First-principles data

21R-SiC (R3m) / DFT-r2SCAN / computed band gap: 2.22 eV [measured: band gap 2.86 eV (21R, 4.2 K, indirect, exciton gap (exciton binding energy not added))]
cubic boron phosphide (F-43m, no. 216), in the unit cell of BAs / DFT (LDA) / computed band gap: 1.42 eV [measured: unstrained BP (zinc blende, F-43m): band gap 2.0 eV]